Calculated properties

gas-phase reaction cyclo[C(CH2CH3)(SiI3)CHCHCHCH] → cyclo[C(CH2CH3)(SiI2)CHCHCHCH] + I by PBE0-D3(BJ) (remark: not checked against measurements) -> reaction enthalpy Δ_rH at T = 298 K 282.0 kJ/mol, ΔrS at 298 K, 1 bar 147 J/(mol K)
gas-phase reaction PH2Cl → PH + HCl by PBE0-D3(BJ) (remark: not checked against measurements) -> reaction enthalpy ΔH_r at T = 298 K 218.6 kJ/mol, molar reaction entropy Δ_rS_m at 298 K and 1 bar 127 J/(mol K)
gas-phase reaction AsH2(OSiMe3) → AsH + SiMe3(OH) by CCSD(T)//PBE0-D3(BJ) (remark: not checked against measurements) -> reaction enthalpy ΔH_r at T = 298 K 128.1 kJ/mol
gas-phase reaction InMe2(dmp) + NH3 → InMe(NH2)(dmp) + CH4, dmp: 3-dimethylaminopropyl by ωB97M-V//PBE0-D3(BJ) (remark: not checked against measurements) -> reaction enthalpy ΔH_r at T = 298 K -39.1 kJ/mol, reaction Gibbs energy, Δ_rG, at T = 298 K and p = 1 bar -35 kJ/mol, reaction Gibbs energy, Δ_rG, at T = 500 K and p = 1 bar -33 kJ/mol, reaction Gibbs energy, Δ_rG, at T = 700 K and p = 1 bar -31 kJ/mol
the gas-phase addition VOCl3 + SiH4 → VH(SiH3O)Cl3 by ωB97M-V//ωB97X-D3(BJ) (remark: not checked against measurements) -> enthalpy change of the reaction at 298 K 2.1 kJ/mol, molar Gibbs energy change on reaction at 100 °C and a pressure of 1 bar 48.3 kJ/mol, molar Gibbs energy change on reaction at 200 °C and a pressure of 1 bar 61.3 kJ/mol, molar Gibbs energy change on reaction at 300 °C and a pressure of 1 bar 74.3 kJ/mol, molar Gibbs energy change on reaction at 400 °C and a pressure of 1 bar 87.1 kJ/mol
gas-phase reaction InH2(CF3) → InH + CHF3 by r2SCAN-D4//PBE0-D3(BJ) (remark: not checked against measurements) -> reaction enthalpy ΔH_r at T = 298 K -21.2 kJ/mol
gas-phase reaction AlBrI2 → AlI2 + Br by r2SCAN-D4//PBE0-D3(BJ) (remark: not checked against measurements) -> reaction enthalpy Δ_rH at T = 298 K 390.9 kJ/mol
gas-phase reaction Cu(thd)2 + HF → CuF(thd) + Hthd, thd: 2,2,6,6-tetramethyl-3,5-heptanedionato by ωB97M(2)//PBE0-D3(BJ) (remark: not checked against measurements) -> reaction enthalpy ΔH_r at T = 298 K 84.3 kJ/mol
gas-phase reaction cyclo[C(CH3)(SiCl3)CHCHCHCH] → cyclo[C(SiCl3)CHCHCHCH] + CH3 by ωB97M(2)//PBE0-D3(BJ) (remark: not checked against measurements) -> reaction enthalpy Δ_rH at T = 298 K 308.0 kJ/mol
reaction of MoOF4 with HCOOH to form MoO(HCOO)F3 and HF in the gas phase by r2SCAN-D4//ωB97X-D3(BJ) (remark: the same calculation in ωB97M-V missed its lab check on transition metals' reaction enthalpies) -> enthalpy change of the reaction at 298 K 22.7 kJ/mol
gas-phase reaction Ag(NEt2) → AgH + EtN=CHMe by ωB97M-V//PBE0-D3(BJ) (remark: not checked against measurements) -> reaction enthalpy ΔH_r at T = 298 K 23.9 kJ/mol, reaction Gibbs energy, Δ_rG, at T = 298 K and p = 1 bar -22 kJ/mol, reaction Gibbs energy, Δ_rG, at T = 500 K and p = 1 bar -55 kJ/mol, reaction Gibbs energy, Δ_rG, at T = 700 K and p = 1 bar -87 kJ/mol
gas-phase reaction MoO(OiPr)4 → Mo(O)H(OiPr)3 + Me2CO by PBE0-D3(BJ) (remark: not checked against measurements) -> reaction enthalpy ΔH_r at T = 298 K 129.9 kJ/mol, molar reaction entropy Δ_rS_m at 298 K and 1 bar 211 J/(mol K)